Simulation summary

ScAl (Pm-3m), interstitial Ar, most stable site, Ar next to 2 Al and 4 Sc, host Al displaced off the lattice sites | DFT-r2SCAN (remark: rough, from a coarse k-mesh) | V_rel: 29.3 Å³
ferroelectric orthorhombic hafnium oxide, vacancy–Sc complex (V_O–Sc_Hf), ground-state structure at each charge state q | DFT-HSE06 (remark: not checked against measurements) | relaxation volume in charge state -1 with the Fermi level at the valence band maximum: -1.5 Å³ | V_rel (q = -1, EF = CBM): -2.9 Å³ | linear strain dependence of the formation energy under in-plane biaxial tension on (001), defect charge -1, Fermi level pinned at the valence band edge: 14 meV/% | slope of defect formation energy vs. tensile strain, uniaxial stress along [100], charge -1, Fermi level at the valence band edge: 28 meV/%
gallium arsenide, H–Mg complex (H_i–Mg_Ga), ground-state structure at each charge state q | DD-r²SCAN | defect relaxation volume for q = 0: 16.0 Å³ | lowest (most negative or least positive) strain derivative of the formation energy among defect orientations, (001) biaxial tension, q = 0: -94 meV/% | maximum dE_f/dε over defect orientations for biaxial tensile strain in the (001) plane, charge state 0: -69 meV/% | rate of change of the formation energy with uniaxial-stress tensile strain along [110], q = 0, lowest value over orientations: -47 meV/% | rate of change of the formation energy with uniaxial-stress tensile strain along [110], q = 0, highest value over orientations: -21 meV/%
germanium, Nb on a lattice site (Nb_Ge), ground-state structure at each charge state q | DFT-r2SCAN | relaxation volume in charge state -1 with the Fermi level at the valence band maximum: 10.4 Å³ | V_rel (q = -1, EF = CBM): 3.0 Å³ | linear strain dependence of the formation energy under in-plane biaxial tension on (001), defect charge -1, Fermi level pinned at the valence band edge: -61 meV/% | slope of defect formation energy vs. tensile strain, uniaxial stress along [110], charge -1, Fermi level at the valence band edge: -30 meV/%
wurtzite GaN (P63mc), Ca on Ga's site next to interstitial Li, in its lowest form at each charge | DD-r²SCAN (remark: not checked against measurements) | relaxation volume in charge state +1 with the Fermi level at the valence band maximum: 14.5 Å³ | V_rel (q = +1, EF = CBM): 20.5 Å³ | linear strain dependence of the formation energy under in-plane biaxial tension on (001), defect charge +1, Fermi level pinned at the valence band edge: -371 meV/% | dE_f/dε for uniaxial stress ∥ [100] (ε > 0 in tension, q = +1, EF = E_VBM, min. over orientations): -136 meV/% | maximum strain derivative of the defect formation energy over orientations, uniaxial tension along [100], charge state +1, Fermi level at the VBM: -103 meV/%
zinc oxide, Pd dopant on a Zn site (Pd_Zn), ground-state structure at each charge state q | DD-r²SCAN (remark: not checked against measurements) | relaxation volume in charge state +1 with the Fermi level at the valence band maximum: 6.8 Å³ | V_rel (q = +1, EF = CBM): 9.3 Å³ | linear strain dependence of the formation energy under in-plane biaxial tension on (001), defect charge +1, Fermi level pinned at the valence band edge: -88 meV/% | slope of defect formation energy vs. tensile strain, uniaxial stress along [100], charge +1, Fermi level at the valence band edge: -24 meV/%
hexagonal lanthanum oxide, vacancy–Sc complex (V_La–Sc_La), most stable configuration on the diffusion path | DFT-r2SCAN (remark: a rival form or path lies close; an unsure charge correction; not checked against measurements) | relaxation volume in charge state -3 with the Fermi level at the valence band maximum: 0.4 Å³ | V_rel (q = -3, EF = CBM): -0.5 Å³
baddeleyite (zirconia), F–Y complex (F_i–Y_Zr), ground-state structure at each charge state q | DFT-HSE06 (remark: not checked against measurements) | relaxation volume in charge state -2 with the Fermi level at the valence band maximum: 7.9 Å³ | V_rel (q = -2, EF = CBM): 9.0 Å³ | linear strain dependence of the formation energy under in-plane biaxial tension on (001), defect charge -2, Fermi level pinned at the valence band edge: -161 meV/% | slope of defect formation energy vs. tensile strain, uniaxial stress along [100], charge -2, Fermi level at the valence band edge: -62 meV/%
bixbyite scandium oxide, H–Mg complex (H_i–Mg_Sc), ground-state structure at each charge state q | DD-r²SCAN (remark: the pair may not be bound; not checked against measurements) | relaxation volume in charge state -2 with the Fermi level at the valence band maximum: 3.0 Å³ | V_rel (q = -2, EF = CBM): 0.4 Å³ | biaxial strain coefficient of the defect formation energy ((001) plane, tensile positive), lowest value over all orientations, charge state -2, Fermi energy at the valence-band edge: -47 meV/% | max. slope of formation energy vs. (001) biaxial tensile strain across orientational variants of the defect, q = -2, EF = VBM: -33 meV/% | dE_f/dε for uniaxial stress ∥ [110] (ε > 0 in tension, q = -2, EF = E_VBM, min. over orientations): -30 meV/% | maximum strain derivative of the defect formation energy over orientations, uniaxial tension along [110], charge state -2, Fermi level at the VBM: 5 meV/%
cobalt (Fm-3m, no. 225), Sn on a lattice site (Sn_Co) | RPBE (remark: this method missed its lab check) | V_rel: 9.0 Å³ | slope of the defect formation energy versus biaxial strain in the (111) plane (tensile positive): -154 meV/% | ∂E_form/∂ε for [100] uniaxial loading with free lateral relaxation, tensile strain positive: -29 meV/%
indium phosphide, In antisite on the P site (In_P), ground-state structure at each charge state q | DFT-HSE06 | relaxation volume in charge state +1 with the Fermi level at the valence band maximum: 21.0 Å³ | V_rel (q = +1, EF = CBM): 35.1 Å³ | linear strain dependence of the formation energy under in-plane biaxial tension on (001), defect charge +1, Fermi level pinned at the valence band edge: -84 meV/% | slope of defect formation energy vs. tensile strain, uniaxial stress along [110], charge +1, Fermi level at the valence band edge: -42 meV/%
wurtzite BeO (P63mc), Li on Be's site next to a vacancy of Be, in its lowest form at each charge | DFT-r2SCAN (remark: not checked against measurements) | relaxation volume in charge state -1 with the Fermi level at the valence band maximum: 7.2 Å³ | V_rel (q = -1, EF = CBM): -0.7 Å³ | linear strain dependence of the formation energy under in-plane biaxial tension on (001), defect charge -1, Fermi level pinned at the valence band edge: -264 meV/% | dE_f/dε for uniaxial stress ∥ [100] (ε > 0 in tension, q = -1, EF = E_VBM, min. over orientations): -129 meV/% | maximum strain derivative of the defect formation energy over orientations, uniaxial tension along [100], charge state -1, Fermi level at the VBM: -85 meV/%
θ-alumina (C2/m, no. 12), Pd interstitial (Pd_i), most stable configuration on the diffusion path | DFT-PBEsol (remark: not checked against measurements) | defect relaxation volume for q = 0: 17.6 Å³
nickel monoaluminide (Pm-3m, no. 221), He_i diffusion, highest saddle point along the three-dimensional migration path, He adjacent to 2 Ni and 3 Al | DFT-r2SCAN (remark: rough, from a coarse k-mesh) | V_rel: 9.9 Å³
cubic diamond (carbon), Pt on a lattice site (Pt_C), ground-state structure at each charge state q | DFT-r2SCAN | relaxation volume in charge state +1 with the Fermi level at the valence band maximum: 14.2 Å³ | V_rel (q = +1, EF = CBM): 15.0 Å³ | linear strain dependence of the formation energy under in-plane biaxial tension on (001), defect charge +1, Fermi level pinned at the valence band edge: -712 meV/% | dE_f/dε for uniaxial stress ∥ [110] (ε > 0 in tension, q = +1, EF = E_VBM, min. over orientations): -393 meV/% | maximum strain derivative of the defect formation energy over orientations, uniaxial tension along [110], charge state +1, Fermi level at the VBM: -309 meV/%
silicon, H–Ag complex (H_i–Ag_Si), ground-state structure at each charge state q | DFT-r2SCAN (remark: the spin is unsure) | defect relaxation volume for q = 0: 13.7 Å³ | formation energy sensitivity to equibiaxial tensile strain in the (001) plane for the defect with charge 0, ∂E_form/∂ε: -105 meV/% | rate of change of the formation energy with uniaxial-stress tensile strain along [110], q = 0, lowest value over orientations: -71 meV/% | rate of change of the formation energy with uniaxial-stress tensile strain along [110], q = 0, highest value over orientations: -28 meV/%